First-principles data

| compound | space group | system | experiment | method | remark | result |
|---|---|---|---|---|---|---|
| TlSe-type InGaSe2 | - | - | - | r2SCAN+rVV10 | - | ΔE_f -0.6 eV/atom |
| Hf2ZrO (hafnium zirconium oxide) | Cc, no. 9 | - | - | the bands' velocities (r2SCAN, with PBEsol's spin-orbit correction) | - | Drude plasma frequency from r2SCAN, SOC-corrected where applicable 2.03 eV |
| Al1 Br1 S1 | P213, no. 198 | temperature: 300 | - | Boltzmann equation in PET-MAD, on a structure that the potential relaxed and DFT didn't | - | average lattice thermal conductivity at 300 K from the Boltzmann transport equation with a machine-learned potential 0.44 W/(m K); largest eigenvalue of the κ_l tensor at 300 K (MLIP + BTE) 0.44 W/(m K); lattice contribution to the thermal conductivity at 300 K, minimized over direction (Boltzmann equation, ML interatomic potential) 0.44 W/(m K); lattice thermal conductivity anisotropy ratio κ_max/κ_min at 300 K (BTE, machine-learned potential) 1.00; isotropic average of κ_l at 300 K in the absence of isotopic disorder (MLFF-based Boltzmann transport calculation) 0.44 W/(m K); phonon ⟨Γ/ω⟩ at 300 K (MLIP, BTE) 2.30 % |
| O5 S1 V1 | P4, no. 75 | temperature: 300 | - | r2SCAN+U+rVV10 | without scattering by spins | phonon thermal conductivity κ_ph in the direction where it is highest, from the Boltzmann equation with r2SCAN+U at 300 K 12.81 W/(m K); average κ_L at 300 K without isotope scattering (r2SCAN+U, phonon BTE) 10.60 W/(m K); lattice thermal conductivity along the a axis at 300 K from the Boltzmann transport equation with r2SCAN+U 12.81 W/(m K); b-axis lattice thermal conductivity κ_l at T = 300 K from Boltzmann transport theory at the r²SCAN+U level 12.81 W/(m K); phonon thermal conductivity in the c direction at 300 K from the BTE with r2SCAN+U force constants 6.05 W/(m K) |
| chalcopyrite AgGaSe2 | I-42d, no. 122 | - | - | r2SCAN+rVV10 | - | shear modulus μ 15 GPa; Young modulus 41 GPa |
| Cu11 Ge1 S15 Zn3 | Cm, no. 8 | (001) surface plane | - | DFT (r2SCAN) | - | γ_surf 0.5 J m⁻² |
| beta-GaS | P63/mmc, no. 194 | - | smallest direct gap 2.83 eV (single crystal, 298 K, peak position, possibly excitonic, reflection peak), band gap 2.5 eV | hybrid DFT (HSE06) | - | theoretical minimum direct band gap 2.71 eV; bandgap calculated with spin–orbit coupling (SOC) 2.40 eV |
| Mo3 N1 O3 | P63/m, no. 176 | - | - | DFT (r2SCAN) | - | compression modulus 182 GPa |